Calculated properties

Within PBE+D3(BJ), ordered TiI₁.₅Br₁.₅ in No. 6 is found to have an atomic volume of 30.9 Å³/atom.